Simulation summary

Zn2Mn3Ge5 in Amm2, No. 38 by r²SCAN -> net moment 0.00 μB per atom
antimony phosphate in P4/nmm, No. 129 by r2SCAN+rVV10 -> net moment 0.00 μB per atom
AlC3N5 in P2_1/c, No. 14 by r2SCAN+rVV10 -> net moment 0.00 μB per atom
Ni4Ta2Ca in I4/mmm, No. 139 by r²SCAN -> net moment 0.00 μB per atom